formula & case & method & remark & result \\
\hline
uncovered (111) face of In2O3 in its bixbyite form & C atom (bonded to O and 2 C, and to O of the surface) of intact adsorbed hexafluoroacetylacetone (enol), coverage 0.56 per nm² & HSE06 ΔSCF on r2SCAN+rVV10 geometries & its lab check passed, but had no case like this & C 1s BE (vs. E_vac of the adsorbate-free surface, one-point calibration to experiment) 293.74 eV \\
SiO2(101) (α-cristobalite, OSiMe3: 2.4 nm⁻², OH: 2.4 nm⁻²) & C atom (in C5H5F3O2; bonded to H and 2 C) of reacted trifluoroacetylacetone (enol) (turned into C6H8F3O2 (with CH3 from the slab, on Si)), coverage 0.61 per nm² & HSE06 ΔSCF on r2SCAN+rVV10 geometries & its lab check passed, but had no case like this; one of several forms of this termination; other products may be lower & C 1s BE (vs. E_vac of the adsorbate-free surface, one-point calibration to experiment) 289.04 eV \\
clean Ru(0001) & C atom (bonded to H, 2 C and Mo; C-C 1.39 to 1.42 Å, C-Mo 2.40 Å; one of 5 alike) of intact adsorbed Mo(C6H6)2, coverage 0.99 per nm² & PBEsol ΔSCF on r2SCAN+rVV10 geometries & its lab check passed, but had no case like this; partly dissociated, with a bond stretched by over 18%; at best metastable, as a reacted form is lower; a charge-transfer final state, so the main line may lie higher & C 1s binding energy (referenced to the Fermi level, calibrated to one measured line) 284.90 eV \\
clean Al(111) & C atom (bonded to H, 2 C and Zr; one of 5 alike) of intact adsorbed ZrCp(NMe2)3, coverage 0.91 per nm² & r2SCAN ΔSCF on r2SCAN+rVV10 geometries & its lab check passed, but had no case like this; partly dissociated, with a bond stretched by over 18% & C 1s binding energy (referenced to the Fermi level, calibrated to one measured line) 285.09 eV \\
amorphous HfO2 surface at a coverage of 6.7 F atoms per nm² & C atom (bonded to 3 H and C) of intact adsorbed acetic acid, coverage 0.84 per nm² & HSE06 ΔSCF on r2SCAN+rVV10 geometries & its lab check passed, but had no case like this; one small patch, and a learned potential made the glass; the surface is metastable, as it has a lower form; at best metastable, as a reacted form is lower; a bond of the surface opens & C 1s BE (vs. E_vac of the adsorbate-free surface, one-point calibration to experiment) 291.65 eV \\
bare MgO(100) & C atom (bonded to 3 H and N; one of 4 alike) of intact adsorbed SiMe2(NMe2)2, coverage 0.71 per nm² & PBEsol ΔSCF on r2SCAN+rVV10 geometries & its lab check passed, but had no case like this & C 1s BE (vs. E_vac of the adsorbate-free surface, one-point calibration to experiment) 290.59 eV \\
Ge(100)(2×1) with 0.5 ML OH and 0.5 ML H paired on each dimer, with OH confined to one side of the row & C atom (in C5H5Mg; bonded to H, 2 C and Mg; one of 5 alike) of the adsorbed product of the step O-H* + MgCp2 → O-Mg(C5H5)* + CpH, coverage 0.78 per nm² & r2SCAN ΔSCF on r2SCAN+rVV10 geometries & its lab check passed, but had no case like this; the product may have lower forms & C 1s BE (vs. E_vac of the adsorbate-free surface, one-point calibration to experiment) 288.62 eV \\
pristine Cu2O(111) & C atom (bonded to 3 H and N; one of 2 alike) of intact adsorbed SiMe3(NMe2), coverage 0.81 per nm² & r2SCAN ΔSCF on r2SCAN+rVV10 geometries & its lab check passed, but had no case like this; another termination may be more stable; the surface is metastable, as it has a lower form & C 1s BE (vs. E_vac of the adsorbate-free surface, one-point calibration to experiment) 290.96 eV \\